Mo4C3 [R-3m] | HSE12 | D(E) averaged from about 0.4 eV below to about 0.4 eV above EF 0.343 states/eV per atom
Al2Ga2N2PAs [Amm2], 1 + 1 superlattice | DFT (PBEsol) | D(E) averaged from about 0.4 eV below to about 0.4 eV above EF 0.104 states/eV per atom
YNi2SiGe [P4/nmm], superlattice with 1/1 periodicity | r2SCAN+rVV10 | D(E) averaged from about 0.4 eV below to about 0.4 eV above EF 0.504 states/eV per atom
MgLa2N2 [I4/mmm] | DFT (PBEsol) | D(E) averaged from about 0.4 eV below to about 0.4 eV above EF 0.371 states/eV per atom
CeIrSi [I41md] | hybrid DFT (HSE06) | D(E) averaged from about 0.4 eV below to about 0.4 eV above EF 0.699 states/eV per atom
L12 VRh3 | DFT (PBEsol) | D(E) averaged from about 0.4 eV below to about 0.4 eV above EF 0.740 states/eV per atom
Lu2BiO2 [I4/mmm] | DFT-LDA | D(E) averaged from about 0.4 eV below to about 0.4 eV above EF 0.116 states/eV per atom
Ti2SnC MAX phase [P63/mmc] | OFR2 | D(E) averaged from about 0.4 eV below to about 0.4 eV above EF 0.497 states/eV per atom
2H-Au | hybrid DFT (HSE06) | D(E) averaged from about 0.4 eV below to about 0.4 eV above EF 0.245 states/eV per atom | G_VRH 29.08 GPa | E_VRH 81.84 GPa | elastic stiffness coefficient c11 193.2 GPa | elastic stiffness coefficient c12 138.0 GPa | elastic stiffness coefficient c13 113.5 GPa; vs lab value: Au (Fm-3m): shear modulus = 27 GPa (approximate value); Au (fcc, Fm-3m): Young's modulus = 81 GPa
MgTiIrZn [F-43m] | DFT (r2SCAN) | D(E) averaged from about 0.4 eV below to about 0.4 eV above EF 0.610 states/eV per atom
SrMgPd2Si2 [P-3m1] | DFT (r2SCAN) | D(E) averaged from about 0.4 eV below to about 0.4 eV above EF 0.378 states/eV per atom
ordered YSi1.5Ge1.5 [C2/m], superlattice with 2/2 periodicity | DFT (r2SCAN) | D(E) averaged from about 0.4 eV below to about 0.4 eV above EF 0.315 states/eV per atom
RhPt2Al2 [Cmmm] | hybrid DFT (HSE06) | D(E) averaged from about 0.4 eV below to about 0.4 eV above EF 0.179 states/eV per atom
FeCoC [P21212], superlattice with 2/2 periodicity | HSEsol (remark: doubtful: the cell isn't fully relaxed) | D(E) averaged from about 0.4 eV below to about 0.4 eV above EF 0.256 states/eV per atom | spin polarisation of the electronic states near the Fermi level -44.30 % | maximum site-projected spin moment 2.588 μB
NiRuAl3 [Cmme], superlattice with 2/2 periodicity | DFT (r2SCAN) | D(E) averaged from about 0.4 eV below to about 0.4 eV above EF 0.372 states/eV per atom
ordered Mg0.5Cd0.5Te [P4/mmm], superlattice with 1/1 periodicity | DFT (PBEsol) | D(E) averaged from about 0.4 eV below to about 0.4 eV above EF 0.317 states/eV per atom
V2Ru2CoNiPt2 [Pmmm], superlattice with 1/1 periodicity | rSCAN | D(E) averaged from about 0.4 eV below to about 0.4 eV above EF 0.867 states/eV per atom
La2Lu2Si2O [I4/mmm] | DFT-LDA | D(E) averaged from about 0.4 eV below to about 0.4 eV above EF 0.755 states/eV per atom
rhombohedral MoB2 | DFT (PBEsol) | D(E) averaged from about 0.4 eV below to about 0.4 eV above EF 0.292 states/eV per atom
ScCuSi [P63/mmc] | DFT (PBEsol) | D(E) averaged from about 0.4 eV below to about 0.4 eV above EF 0.496 states/eV per atom
NbWFe2Co8 [P-4m2], 1 + 1 superlattice | hybrid DFT (HSE06) | D(E) averaged from about 0.4 eV below to about 0.4 eV above EF 0.431 states/eV per atom | spin polarisation of the electronic states near the Fermi level -5.42 % | maximum site-projected spin moment 3.284 μB
Ti6SnPb [Pm-3], superlattice with 1/1 periodicity | DFT (r2SCAN) | D(E) averaged from about 0.4 eV below to about 0.4 eV above EF 1.422 states/eV per atom
TaNb2WGa2 [P4mm], superlattice with 1/1 periodicity | DFT (PBEsol) | D(E) averaged from about 0.4 eV below to about 0.4 eV above EF 0.683 states/eV per atom
CoSn2 [I4/mcm] | WC | D(E) averaged from about 0.4 eV below to about 0.4 eV above EF 0.578 states/eV per atom
TaTeSe3 [Ama2] | DFT-LDA | D(E) averaged from about 0.4 eV below to about 0.4 eV above EF 0.322 states/eV per atom
D0a Cu3Ti | DFT (r2SCAN) | D(E) averaged from about 0.4 eV below to about 0.4 eV above EF 0.558 states/eV per atom
YTaN2 [P63/mmc] | DFT (PBEsol) | D(E) averaged from about 0.4 eV below to about 0.4 eV above EF 0.058 states/eV per atom
TaNbV2Cr2 [P-4m2], 2 + 2 superlattice | DFT (r2SCAN) | D(E) averaged from about 0.4 eV below to about 0.4 eV above EF 0.556 states/eV per atom
Cr2Co [Fd-3m] | DFT (r2SCAN) | D(E) averaged from about 0.4 eV below to about 0.4 eV above EF 1.010 states/eV per atom
Li2Au2Ni [P4/mmm], superlattice with 1/1 periodicity | BEEF-vdW (remark: doubtful: the average over energy may be far from the value at the Fermi level itself, and can even change the other way) | D(E) averaged from about 0.4 eV below to about 0.4 eV above EF 0.546 states/eV per atom
Au4Ni [I4/mmm] | DFT-LDA (remark: doubtful: the average over energy may be far from the value at the Fermi level itself, and can even change the other way) | D(E) averaged from about 0.4 eV below to about 0.4 eV above EF 0.709 states/eV per atom
ordered Ba0.5Ca0.5Au3Ga [P4mm], superlattice with 1/1 periodicity | hybrid DFT (HSE06) | D(E) averaged from about 0.4 eV below to about 0.4 eV above EF 0.337 states/eV per atom